First-principles data

Compound	Space group	System	Theory	Result	observed
NaCl-type thallous iodide	-	(001)-oriented surface, slab thickness = 14.2 Å	SCAN	ionization potential 5.7 eV	TlI (Cmcm): ionisation energy = 5.6 eV (photoelectric emission)
Na4OBr2	I4/mmm	(001) surface, 14.5 Å film	PET-OMAD-S (machine-learned potential)	surface energy 0.2 J/m²	-